At the revPBE level, ScInAlN3 (P3m1) shows a computed widest gap near the Fermi level of 1.746 eV and a computed gap between filled and empty levels of 1.746 eV.